saddle point for the gas-phase Sn(CH$_{3}$)$_{2}$Cl$_{2}$ + HCl → Sn(CH$_{3}$)Cl$_{3}$ + CH$_{4}$ protonolysis reaction, singlet reaction channel by ωB97X-D3(BJ) → forming H–C bond length 1.36 Å, Mayer bond index for the forming H-C bond 0.41
transition state for protolytic elimination of CH$_{4}$ from In(CH$_{3}$)$_{3}$ + CH$_{3}$C(O)OH to form In(CH$_{3}$C(O)O)(CH$_{3}$)$_{2}$ in the gas phase, singlet reaction channel by ωB97X-D3(BJ) → forming H–C bond length 1.46 Å, Mayer bond index for the forming H-C bond 0.45
prereaction complex for gas-phase formation of Al(NH$_{2}$)$_{3}$ and CH$_{4}$ from Al(CH$_{3}$)(NH$_{2}$)$_{2}$ and NH$_{3}$ by protonolysis, total electron spin 0 by ωB97X-D3(BJ) → d(H–C) for the bond formed by the reaction 3.10 Å, Mayer bond order of the new H–C bond made by the reaction 0.00
saddle point for the gas-phase Ti(CH$_{3}$)Cl$_{3}$ + CH$_{3}$OH → Ti(CH$_{3}$O)Cl$_{3}$ + CH$_{4}$ protonolysis reaction, singlet reaction channel by ωB97X-D3(BJ) → forming H–C bond length 1.39 Å, Mayer bond index for the forming H-C bond 0.40
reactant complex of the gas-phase protolysis TaH3Cp2 + CH3C(O)OH → TaH3(CH3C(O)O)Cp + CpH, total electron spin 0 by ωB97X-D3(BJ) → d(H–C) for the bond formed by the reaction 2.89 Å, Mayer bond order of the new H–C bond made by the reaction 0.00